Calculated properties

| formula | space group | system | method | remark | result |
|---|---|---|---|---|---|
| amorphous phase of In-Ga-Zn-O with 3:1:1 cation stoichiometry | - | O atom (bonded to 4 In; 3.57 Å from the defect) at an O vacancy holding one H (charge -1; as H on metal; the missing O was bonded to 3 In and 1 Ga; nearest metals Ga at 1.4 Å, In at 2.0 Å, In at 2.5 Å, In at 3.6 Å and Ga at 3.9 Å) | DFT-r2SCAN | not checked against measurements; a learned potential made the glass; metals trap two of the electrons, and in HSE06 such forms are almost never as stable as charge +1; without the cell's charged background, about 0.2 eV higher per unit of positive charge; with the core hole its sign may differ | initial-state O 1s binding-energy shift (relative to its element's mean in the defect-free film) -0.07 eV; initial-state O 1s binding-energy shift (relative to the same atom without the defect) -0.09 eV |
| orthorhombic CaAuSn | Imm2, No. 44 | r2SCAN-relaxed structure, a < b < c | DFT-PBEsol | - | ballistic conductance per area (across the (001) plane) 0.228 ×10¹⁵ S/m²; ballistic conductance per area (across the (100) plane) 0.261 ×10¹⁵ S/m²; ballistic conductance per area (across the (010) plane) 0.384 ×10¹⁵ S/m²; ballistic conductance per area (across the (110) plane) 0.313 ×10¹⁵ S/m²; ballistic conductance per area (across the (101) plane) 0.250 ×10¹⁵ S/m²; ballistic conductance per area (across the (011) plane) 0.341 ×10¹⁵ S/m² |
| magnesium-doped tetragonal ZrO2 (space group P42/nmc) with Mg on 3.12% of its cation sites and compensating vacancies on 1.56% of its O sites | - | polar-phase (001) in-plane lattice, ε∥ = -3%, this phase in its lowest-energy epitaxial orientation, single quasirandom Zr31MgO63 supercell | DFT-PBEsol | not checked against measurements | mean optical permittivity 5.50 |
| amorphous In-Ga-Zn oxide (In:Ga:Zn = 2:2:1) | - | O atom (bonded to 1 In, 1 Ga and 1 Zn; 2.78 Å from the defect) at interstitial H (charge -1; as H on metal; nearest metals Ga at 1.6 Å, Ga at 2.4 Å, Zn at 2.5 Å, Zn at 3.0 Å and In at 3.5 Å) | DFT-r2SCAN | such values missed their lab check; a learned potential made the glass; usually not the lowest form at this charge; includes a lasting rearrangement of the glass | quadrupole coupling C_Q of ¹⁷O 3.92 MHz; field-gradient asymmetry η 0.50 |
| the reaction Si(CH3)2(N(C(CH3)(NCH3))(CH3))* → Me-amd* + Si(CH3)2* on Cu(111) | - | Me-amd: N,N'-dimethylacetamidinate | rev-vdW-DF2 | - | N-Si distance in the transition state (breaking bond) 2.90 Å; magnitude of the transition state's imaginary frequency (rigid slab) 95 cm-1; net Bader charge on the adsorbate in the transition state -0.21 e; zero-point correction to the forward barrier -0.06 eV |
| gas-phase dissociative ionization e⁻ + Pt(MeCp)Me → Pt(MeCp) + CH3⁺ + 2 e⁻ | - | - | B2GP-PLYP-D3(BJ)//ωB97X-D3(BJ) | not checked against measurements; a ground state's spin is unsure | thermochemical threshold energy at 0 K 12.70 eV |
| (100) HfF4 with one additional HfF4 unit | - | reaction Hf* + 4 F* + 3 HCl(g) → HfFCl3(g) + 3 HF(g) at the added Hf atom (originally bonded to 6 F), cell area 1.52 nm² | RPBE//r2SCAN+rVV10 | r2SCAN+rVV10 missed its lab check on which materials etch | overall reaction energy per atom removed 0.54 eV |
| Si-O bond breaking by HF(aq) in SiO2 modeled as a Si(OH)3-OSi(OH)3 cluster | - | 1 M etchant, 3 more waters treated explicitly, associative channel | ωB97M-V/C-PCM//B3LYP-D4 | this method missed its lab check | Gibbs energy of the product complex relative to the separated reactants (25 °C) 1.8 kJ/mol |
| clean iridium (111) surface | - | reaction F* + H* → HF (ligand's removal by adsorbed hydrogen; following HF → F* + H*), surface supercell of 1.02 nm² | r2SCAN+rVV10 | - | zero-point correction to the activation barrier (from the start of the path) -0.09 eV; zero-point correction to the reaction energy (to the separated products) 0.05 eV |
| gaseous GeH2(GeH3) | - | name: (germyl)dihydridogermanium | ωB97X-D3(BJ) | - | Ge-H distance (center to ligand) 1.540 Å; Ge-Ge distance 2.400 Å; Ge-Ge-H angle (at the central atom) 113 degrees; H-Ge-H angle (at the central atom) 109 degrees |
| single gas-phase pair of neutral As and Sr atoms | - | lowest-lying state found, classical elastic scattering, repulsive part of the interaction, vs. relative kinetic energy | scalar-relativistic CCSD(T) | not checked against measurements | momentum-transfer cross section (at 100 eV) 4.60 Å²; momentum-transfer cross section (at 300 eV) 2.76 Å²; momentum-transfer cross section (at 1000 eV) 1.46 Å²; momentum-transfer cross section (at 3000 eV) 0.772 Å² |
| c-Si | - | lithium interstitial defect, q = +1 | DFT-HSE06 | - | distance from Li to Si (the 4 nearest Si) 2.43 Å; stretching force constant between Li and Si (the 4 nearest Si) 2.7 eV/Å²; distance from Li to Si (the 5th to 10th nearest Si) 2.73 Å; stretching force constant between Li and Si (the 5th to 10th nearest Si) 0.9 eV/Å² |
| orthorhombic HfO2(100) slab supported on non-crystalline SiO2 | - | O atom (bonded to 2 Si at 1.60 to 1.63 Å with an angle of 138°; 2.0 Å into the amorphous SiO2 from the interface) in a stack | r2SCAN ΔSCF on HSE06 geometries | atoms' shifts narrowly missed their lab check; one small model of the interface; includes this model's interface dipole | core-level O 1s binding-energy shift (relative to the mean line inside the orthorhombic HfO2) 1.09 eV |
| in-layer B interstitial defect in free-standing ML 2H-WSe2 | - | - | rev-vdW-DF2 | the same atoms are lower as another defect; not checked against measurements | binding energy of the free neutral atom to the sheet (positive if bound) 3.28 eV |
| InGaZnO4 in the amorphous state | - | In atom (bonded to 4 O; to 5 O without the defect; 1.91 Å from the defect) at an O vacancy (charge 0; the missing O was bonded to 2 In and 1 Ga; nearest metals In at 1.9 Å, In at 1.9 Å, Ga at 3.0 Å, In at 3.1 Å and Ga at 3.5 Å) | DFT-r2SCAN | such values missed their lab check, which had only other elements; a learned potential made the glass | quadrupole coupling C_Q of ¹¹⁵In 167 MHz; field-gradient asymmetry η 0.72 |
| N2H4* + O* → NH2NH* + OH* on Mo(110) predosed to 6.2 O per nm² | - | A = 1.12 nm² | rev-vdW-DF2 | not checked against measurements | reaction energy (each species adsorbed separately) -0.53 eV |
| HfZrO4 | Cmmm | interstitial Si, in the growth that favours it most, with chemical potentials relative to the elements of -0.02 eV for Si | r2SCAN with HSE06 band edges | a lower state may be missing; the host itself is unstable; the chemical potentials are unsure; not checked against measurements | formation energy with Fermi level at valence band top (charge -4) 23.04 eV |
| H interstitial in amorphous In-Ga-O (In:Ga = 1:1) | - | model 3 (180 atoms/cell), Fermi level at EC, reservoir ½H2 | DD-PBE0 | a learned potential made the glass; the activation energy is too high, to judge by measurements | lowest formation energy plus long-range migration barrier (charge +1) 0.79 eV |
| gas-phase ion-pair formation e⁻ + Ge(allyl)2 → Ge(allyl)⁺ + allyl⁻ + e⁻ | - | - | ωB97M-V//ωB97X-D3(BJ) | not checked against measurements | thermochemical threshold energy at 0 K 8.09 eV |
| one Pb atom on a perfect, vacancy-free 1H-WSe2 ML sheet (freestanding) | - | - | rev-vdW-DF2 on r2SCAN+rVV10 geometries | not checked against measurements; assumes that the spin changes freely | barrier to pass through the sheet from where it lands 6.22 eV |
| theta-Al2O3 | C2/m | vacancy of Al next to a vacancy of O, charge +1, spin 1, on the Al site with 4 O at a mean 1.77 Å and the O site with 3 Al at a mean 1.83 Å, about C1 symmetry, nucleus: O with 3 Al at 1.79 to 1.93 Å, 3.07 Å from the atom with the most spin | DD-PBE0 on HSE06 geometries | - | isotropic ¹⁷O hyperfine coupling a -28.5 MHz; axial ¹⁷O hyperfine coupling b (A∥ = a + 2b) -41.5 MHz; quadrupole coupling eQVzz/h of ¹⁷O -7.24 MHz; net spin on the atom (in its Voronoi cell) 0.504 electrons |
| Ru(0001) (clean surface) | - | reaction Ru(tmm)(CO)3 → Ru(tmm)(CO)3* (between the inhibitors; Ru(tmm)(CO)3 = tricarbonyl(trimethylenemethane)ruthenium) at a full inhibitor layer of thiophene (bound by thiophene → C4H4S*; 2.5 per nm²), less one molecule per cell,, cell footprint 1.57 nm², gas pressure set to 10 Pa | transition-state theory on r2SCAN+rVV10 | not checked against measurements; from a constrained structure, not a true saddle; the product can fall back, so it assumes a further step that takes 1 s; the top may be a constrained point on the way into the layer; with estimated vibrations | log10 of the net rate per site in s⁻¹, ignoring competing reactions (150 °C) 4.2; log10 of the net rate per site in s⁻¹, ignoring competing reactions (250 °C) 4.0; log10 of the net rate per site in s⁻¹, ignoring competing reactions (350 °C) 1.6 |
| hexagonal NbSi2 | P6222, No. 180 | chlorine replacing silicon | DFT-r2SCAN | - | relaxation volume (243-site supercell) 3.1 Å³; distance from the defect atom to the nearest Nb atom 2.58 Å; displacement of the Cl defect atom from the center of its site 0.06 Å; Bader charge of the Cl defect atom -0.77 e |
| ZnTe | F-43m | interstitial W | r2SCAN+rVV10 with HSE06 band edges | a lower state may be missing; spin-orbit coupling matters here, and is left out; less sure for a partly filled d or f shell | transition level above valence band (+2/+1) 0.79 eV; transition level below conduction band (+2/+1) 1.53 eV; transition level above valence band (+1/0) 1.37 eV; transition level below conduction band (+1/0) 0.96 eV |
| α-quartz SiO2 | P3221, No. 154 | platinum interstitial defect, μ_tot(q = 0) = 0 μB, μ_tot(q = -1) = 1 μB | DFT-HSE06 | one charge is never the lowest (negative U); one vibration describes it poorly; such barriers missed their lab check, and real ones can be far lower | classical capture barrier from the configuration-coordinate curves (electron capture at charge 0) 0.09 eV |
| water-induced Si–O bond rupture facilitated by aqueous H3PO4 in the organosilicate low-k model compound Si(CH3)2(OH)-OSiH3 | - | 1 M etchant, 3 more waters treated explicitly, associative channel | B3LYP-D4/C-PCM | this method missed its lab check | Gibbs energy rise at 25 °C (between the two points that set ωB97M-V's barrier) 100.1 kJ/mol |
| gaseous Ti(CH2tBu)(NMe2)3 | - | - | PBE0-D3(BJ) | - | Ti-C distance (centre to ligand) 2.123 Å; Ti-N distance (centre to ligand) 1.888 Å; intrinsic atomic orbital charge on the central Ti 1.31 e; Bader charge on the central Ti 2.06 e |
| monoclinic (P21/c) ZrO2 with Lu on 6.25% of the cation sites and compensating vacancies on 1.56% of the O sites | - | stress-free, one quasi-random Zr30Lu2O63 cell | DFT-PBEsol | - | mean static permittivity (at fixed strain) 20.2; lowest principal static permittivity (at fixed strain) 16.8; middle principal static permittivity (at fixed strain) 21.1; highest principal static permittivity (at fixed strain) 22.8 |
| amorphous In-Ga-Zn oxide (In:Ga:Zn = 4:2:3) | - | In atom (neighbours O at 2.05, 2.10, 2.14, 2.14 and 2.29 Å; nearest metal Ga at 2.95 Å; 4.74 Å from the defect) at an O vacancy (charge +1; the missing O was bonded to 1 In, 1 Ga and 2 Zn; nearest metals Ga at 1.7 Å, Zn at 2.1 Å, Zn at 2.2 Å, In at 2.4 Å and Zn at 3.5 Å) | LAK on r2SCAN geometries | a learned potential made the glass; this form is never the stable one in HSE06 | net s spin on the atom (in its PAW sphere) 0.003 electrons; net p spin on the atom (in its PAW sphere) 0.002 electrons; net d spin on the atom (in its PAW sphere) 0.000 electrons |
| stepped 4H-SiC(0001) surface with bilayer steps, H-terminated except at the reaction site | - | reaction N2(g) → N2* (addition to dangling bonds; one N atom bonds to each site) at an atom of a step's edge and a top atom bonded to it (bare C and bare Si), surface supercell of 2.62 nm² | r2SCAN+rVV10 | this method missed its lab check on barriers | activation barrier (from the adsorbed state) 1.18 eV; transition-state energy (relative to the separated reactants) 0.92 eV; reverse barrier 0.09 eV; overall barrier (largest rise from any state to a later one) 1.18 eV |
| surface decomposition of SiClOH* to SiOH* + Cl* on the Si termination of tetragonal-phase MoSi2(112) | - | - | optB88-vdW//rev-vdW-DF2 | not checked against measurements; the surface itself rearranges | reaction energy (each species adsorbed separately) -0.11 eV |
| N dangling bond bonded to three Ga in the Al2SiO5/GaN(0001) interfacial region | - | 1.2 Å deep in GaN, interface 2, N-face (000-1) GaN/Al2SiO5 | DFT-HSE06 | one site in one model; this method failed its lab check on Si and SiC | vertical level above valence band of GaN (charge 0 to -1) 2.47 eV; relaxation energy after the vertical transition (charge 0 to -1) 0.82 eV; vertical level above valence band of GaN (charge -1 to 0) 0.88 eV; relaxation energy after the vertical transition (charge -1 to 0) 0.77 eV; mass-weighted displacement ΔQ between the charge states (0/-1) 2.2 amu^½ Å |